Simulation summary

At the rVV10 level, V2SnWS8 (Pmm2, #25) shows a net magnetic moment μ of 0.1 μB per atom.
At the r2SCAN+SOC level, InGa4As5 (R3m, #160) shows a calculated min. direct gap of 0.320 eV. In the lab, Ga0.8In0.2As (alloy, F-43m) shows a band gap of 1.13 eV (film, 300 K, direct, epitaxial single crystal on (100) GaAs, n = 1e17 to 1e18 cm-3, electroreflectance).